Within PBEsol ΔSCF on r2SCAN geometries, the F_O-V_O complex in wurtzite beryllium oxide (charge +1, atom: O with 4 Be at 1.59 to 1.67 Å, 2.7 Å from the defect) (remark: such values missed their lab check) is found to have an O 1s core-level shift relative to the perfect crystal of 0.67 eV.

the reaction Ti(CH3CH(CH3)O)4* → Ti(CH3CH(CH3)O)3* + CH3CH(CH3)O* on Si-terminated C54-TiSi2(111) precovered with 17.6 Ti per nm² (1.82 nm² cell) was studied in harmonic transition-state theory on rev-vdW-DF2 (remark: this method missed its lab check on clean surfaces' barriers; only an estimate, as no saddle converged; may be too fast, as any rise to the separated fragments isn't counted), where its log10 of the reactive sticking coefficient at 300 °C equals 0.0.

gaseous WHCl3⁺ (doublet, cation of: trichlorohydridotungsten) was studied in ωB97X-D3(BJ), where its minimum Cl atomic spin population (Hirshfeld) equals 0.03 and its most positive spin population of an individual chlorine atom from Hirshfeld analysis equals 0.14.

Within transition-state theory on HSE06-D3(BJ)//r2SCAN+rVV10, the reaction O-H* + BCl3 → O-BCl2* + HCl on methylated a-SiO2 (SiOCH model) with 2.8 Si-CH3 and 1.4 OH per nm² (1.45 nm² cell, gas at 10 Pa) (remark: r2SCAN+rVV10 missed its lab check on sticking probabilities; one patch of a glass that a learned potential made; the slab may have a lower form) is found to have an Arrhenius activation energy of the reaction from the adsorbed state at 250 °C of 0.51 eV, a common logarithm of the forward reaction rate coefficient (per second, from the adsorbed state) at 250 °C of 8.1, a log10 of the backward rate constant (s⁻¹) at 250 °C of 2.3 and a lg of the reactive collision probability at the surface at 250 °C of -4.9.

The reaction Mo(cht)(CO)3 → Mo(cht)(CO)2* + CO* (Mo(cht)(CO)3 = tricarbonyl(cycloheptatriene)molybdenum) on bare tungsten(110) (1.13 nm² cell, gas at 10 Pa) was studied in transition-state theory on rev-vdW-DF2//r2SCAN+rVV10 (remark: this method missed its lab check on sticking probabilities; the adsorbed molecule has a nearly broken bond; with estimated vibrations), where its common logarithm of the forward reaction rate coefficient (per second, from the adsorbed state) at 250 °C equals 8.1.

Within PBEsol ΔSCF on r2SCAN+rVV10 geometries, a C atom (bonded to H, 2 C and Mg; one of 4 alike) of intact adsorbed MgCp2 on clean (111) surface of copper (coverage 1.14 per nm²) (remark: its lab check passed, but had no case like this; partly dissociated, with a bond stretched by over 18%; at best metastable, as a reacted form is lower) is found to have an EB(C 1s) (EF = 0, calibrated to one experimental line) of 284.10 eV.

The Al_Si-B_Si complex in silicon-I (charge -1, spin 1/2, about C3v symmetry, nucleus: Al with 1 B at 2.28 Å and 3 Si at 2.46 Å, part of the defect, 2.28 Å from the atom with the most spin) was studied in DD-PBE0 on HSE06 geometries (remark: probably depends on the cell's size; the isotropic part lacks core polarization), where its isotropic component of the aluminum-27 hyperfine interaction equals 17.2 MHz and its ²⁷Al anisotropic hyperfine constant b (A∥ = a + 2b) equals 13.2 MHz.

Within DFT (r2SCAN), an O atom (bonded to 4 In; 2.81 Å from the defect) at an O vacancy holding two H (charge +2; as one H on metal and a hydroxyl; the missing O was bonded to 1 In and 2 Ga; nearest metals Ga at 1.6 Å, In at 2.1 Å, Ga at 2.7 Å, Ga at 3.0 Å and In at 3.2 Å) in amorphous InGaO_x (In/Ga = 1/1) (remark: not checked against measurements; a learned potential made the glass; without the cell's charged background, about 0.2 eV higher per unit of positive charge; with the core hole its sign may differ) is found to have an O 1s binding energy shift without final-state effects, relative to the O average in the defect-free film of 0.43 eV and a defect-induced initial-state shift in the O 1s binding energy of the same atom of 0.08 eV.